DFT results

Within r2SCAN meta-GGA, ThLaN2Br (P3m1) is found to have a D_calc of 7.21 g/cm³, a decomposition energy ΔEd (compound minus competing phases) of -57 meV/atom and a cohesive energy (E_coh) of 6.20 eV atom⁻¹.